Calculated properties

HSE06 run on W2Pt4Ni3(100) (C2/m), 8.1 Å film finished: calculated electronic band gap = 0.00 eV
HSE06+D3(BJ) run on TaWS3Se (Cm), isolated sheet, 1 layer (remark: doubtful) finished: work function φ = 6.04 eV
HSE06 run on Ge5Si (P2_1), P-on-Si substitution (PSi), 1 in 4 finished: calculated max. energy gap near EF = 0.892 eV, calculated energy separation between the highest filled and lowest empty states = 0.000 eV
HSE06 run on Cr5Mn, (100)-oriented film, about 13 Å thick ({100} on the underlying cubic axes), with Mo for the outermost Cr finished: DOS within ~0.2 eV of EF = 0.560 states/eV per atom
WC run on SnGeSeTe (R3m) finished: calculated electronic band gap = 0.35 eV
MS0 run on ScHf2ZrN4 (P2/m), neutral Zr vacancy defect (VZr), 32-atom cell, from the pure elements (remark: doubtful: it includes the strain energy of another functional's geometry) finished: ΔEf = 2.42 eV
r2SCAN+rVV10 run on NbTi2Te2Se4 (C2/m) finished: density = 5.719 g/cm³, average distance from each atom to its closest neighbor = 2.599 Å, cell parameter a = 16.80 Å, cell parameter along the b axis = 3.577 Å, c = 7.783 Å, conventional-cell β = 109.4 deg
r2SCAN+SOC run on MoNi2Si3 (R3m), W substituting for Mo, 1 in 4 finished: substitutional energy = 0.45 eV
PBEsol run on Pb3Sn3Se2Te4 (P-1) finished: calculated energy separation between the highest filled and lowest empty states = 0.000 eV
rev-vdW-DF2 run on Hf3Ta2Ge3 (P6_3/mcm) finished: DOS within ~0.4 eV of EF = 0.538 states/eV per atom
PBEsol run on Y4N2STe2 (C2/m) finished: hole eff. mass (directional harmonic avg.) = 0.323 mₑ, shear modulus (VRH average) = 33.32 GPa, E_VRH = 85.42 GPa, Poisson's ratio (Voigt–Reuss–Hill average) = 0.282, polycrystalline longitudinal elastic wave velocity vl = 4.548 km s⁻¹
SOGGA run on Pd4Cu5(110) (I4/mmm), 11.3 Å film finished: calculated electronic band gap = 0.00 eV
HSE12s+SOC run on PtNiZn3 (C2/c), (001) surface, 6.4 Å film finished: DOS within ~0.2 eV of EF = 0.349 states/eV per atom
HISS run on Mg4Sc3Ag (P4/mmm), Hf-on-Sc substitution (HfSc) (14-fold site), 1 in 12 finished: DOS within ~0.4 eV of EF = 0.537 states/eV per atom
LDA+U run on YCu6O8 (Fm-3m), neutral O vacancy defect (VO), 60-atom cell finished: DOS within ~0.4 eV of EF = 0.441 states/eV per atom
SCAN run on TiO2 (Pnma), (001) surface, 18.1 Å film finished: CBM depth below vacuum = 3.92 eV [measured: TiO2 (phase not stated): electron affinity 4.2 eV (approximate, solar cell photoanode)]
HSE06 run on VSi2O6(001) (C2/c), 7.5 Å film finished: max. atomic spin moment ms = 1.637 Bohr magnetons
rMS-RPBEl run on ZrTa5Ru6 (P2/m), (001) surface, 20.4 Å film finished: DOS within ~0.2 eV of EF = 0.672 states/eV per atom
r2SCAN run on ordered Mg0.25Hg0.75Te(11-20) (R3m), 11.5 Å film finished: surface formation energy = 0.21 J m-2
HSE06 run on BaLaAl2O6 (Fm-3m) finished: DOS within ~0.4 eV of EF = 0.560 states/eV per atom
EAM (force field) run on Pd3Ag8(100) (C2/m), 8.6 Å film finished: surface formation energy = 1.17 J m-2
LDA run on Hf4FePt (P4/mcc) finished: DOS within ~0.4 eV of EF = 1.063 states/eV per atom
PBEsol run on Ca2CoPt3Si4 (P-4m2), neutral Ca self-interstitial (Ca_i), 30-atom cell finished: DOS within ~0.4 eV of EF = 0.442 states/eV per atom, spin polarization near EF = 0.69 %, max. atomic spin moment ms = 0.201 Bohr magnetons
rev-vdW-DF2 run on AgH4WNS4 (I-4) finished: strong-absorption onset (α = 10 μm⁻¹) = 1.927 eV, reflectance at 589 nm = 33.86 %, refractive index at 589 nm = 3.383, extinction coefficient κ (λ = 589 nm) = 1.117, refractive index at 193 nm = 1.745, extinction coefficient κ (λ = 193 nm) = 1.387
PET-OMat-S+D3(BJ) (machine-learned potential) run on LaTaN2O (P2_1/m), C-on-N substitution (CN) (4-fold site), 1 in 12 finished: substitutional energy = 4.22 eV
r2SCAN+SOC run on Ta3WC3 (R3m) (remark: doubtful: it includes the strain energy of another functional's geometry) finished: formation energy = -0.45 eV atom⁻¹
SG4 run on Sc6ZnAl5 (Cmmm) (remark: doubtful: it includes the strain energy of another functional's geometry) finished: formation energy = -0.45 eV atom⁻¹
optB86b-vdW run on MgAu2Sn (Fm-3m) (remark: doubtful: it includes the strain energy of another functional's geometry) finished: formation energy = -0.34 eV atom⁻¹
LDA run on Y3In3TiS8 (R-3m), neutral interstitial H atom (H_i), 30-atom cell, from the pure elements (remark: doubtful: it includes the strain energy of another functional's geometry) finished: ΔEf = 0.93 eV
MACE-MPA-0 (machine-learned potential) run on NaMg2AlSe4 (I-42m) finished: bulk modulus = 39 GPa
r2SCAN run on ScTeI, S substituting for Te in a sheet, 1 in 12 (remark: doubtful) finished: CBM depth below vacuum = 4.37 eV
r2SCAN run on MAX-phase V2GaC, Ag-on-Ga substitution (Ag_Ga), 1 in 8 finished: substitutional energy = 1.34 eV